We ran ωB97M-V/C-PCM//B3LYP-D4 on the reaction of H2O2 with YCl2(H2O)–OY(OH)2(H2O) (model compound for Y2O3) in water that cleaves the Y–O linkage but not the reagent's O–O bond (3 extra explicit H2O, [etchant] = 1 M, incoming ligand coordinates to the metal first) (remark: this method missed its lab check; a structure keeps a stray imaginary mode; includes the metal's uptake of water; the metal may hold too few waters; forms with a further bridge, which can be much lower, were left out) and found that its Gibbs energy of the first intermediate relative to the separated reactants (with the bond whole and a new group other than water on the metal, 25 °C) is -182.4 kJ/mol.

We ran PBE0-D3(BJ)/SMD//B3LYP-D4 on the aqueous cleavage of the Si-O bond of Si(OH)3-OH by HF2⁻ with NH4⁺ (with 3 extra water molecules treated explicitly, 1 mol L⁻¹ preassembled etchant, via an associative pathway) (remark: this method missed its lab check) and found that its Gibbs energy of the first intermediate relative to the separated reactants (adduct, 25 °C) is 30.9 kJ/mol.

We ran ωB97M-V/C-PCM//B3LYP-D4 on Si-C bond cleavage of the SiF3-CH2Cl cluster by F⁻ in aqueous solution (pristine or plasma-exposed low-k film model) (plus 3 explicit H2O, etchant conc. 1 M, proceeding associatively) (remark: this method missed its lab check) and found that its Gibbs energy of the first intermediate relative to the separated reactants (adduct, 25 °C) is -32.0 kJ/mol, its Gibbs energy of the second transition state relative to the separated reactants (Si-O forms, 25 °C) is -17.5 kJ/mol, its Gibbs energy of the second intermediate relative to the separated reactants (adduct, 25 °C) is -22.5 kJ/mol, its Gibbs energy of the third transition state relative to the separated reactants (Si-C breaks and H transfer, 25 °C) is 78.2 kJ/mol and its Gibbs energy of the product complex relative to the separated reactants (25 °C) is -139.4 kJ/mol.